First-principles data

With r2SCAN+rVV10, we obtain for a surface O atom (bonded to 3 Al, and to Zr of the adsorbate; 2.4 Å below the adsorbate-free surface's top heavy atom) beside the adsorbed product of the step O-H* + Zr(NMe2)4 → O-Zr(NMe2)3* + HNMe2 on chlorinated α-phase Al2O3(0001) bearing 5.1 terminal chlorine (Cl) and 5.1 bridging OH groups per nm² (coverage 0.73 per nm²) (remark: the product may have lower forms) a smallest bond length d(O–Al) of 1.76 Å, an O-Al bond length (max) of 2.27 Å and a length of the O-Zr bond to the adsorbed species of 2.48 Å.